DFT results

Si vacancy with added 2 H near the interface of amorphous SiO2 on amorphous InGaZnO4, 1.8 Å from interface 1 on the amorphous SiO2 side by HISS (remark: one site in one model; includes a wider rearrangement of the stack; the same calculation in HSE06 missed its lab check) → E_t − E_v (+2/0), a-InGaZnO4 2.03 eV
interstitial-type O defect near the boundary of non-crystalline Al2O3 on non-crystalline InGaZnO4, depth 0.5 Å in amorphous InGaZnO4 measured from interface 2, bonds to 1 O and 1 Zn in the +2 charge state and to 1 Al, 2 In and 1 Zn in the -2 state by r2SCAN (remark: one site in one model; a metastable level in HSE06; the glass itself may hold the carrier; the same calculation in HSE06 missed its lab check) → E_t − E_v (+1/0), a-InGaZnO4 0.68 eV